Calculated properties

InGaPAs (space group I212121), neutral Ga-on-P antisite, 32-atom cell, from the pure elements by DFT (PBE) → E_f 1.74 eV
Si3Ge2Sn (space group P3m1), neutral Si monovacancy (next to 3 Si and 1 Sn), 24-atom supercell, elemental reference states by DFT-LDA (remark: doubtful: it includes the strain energy of another functional's geometry) → E_f 1.29 eV
GeSi3 (space group P3m1), neutral Si vacancy (next to 1 Ge and 3 Si), under -1.5% of biaxial strain in the (0001) plane, 36-atom cell, Si-rich by PET-MAD-S 1.6 (machine-learned potential) → E_f 3.74 eV
Ga2AlSb3 (space group P3m1), neutral Al vacancy (site 1 of 2), 36-atom cell, from the pure elements by PET-OMat-S (machine-learned potential) → E_f 2.19 eV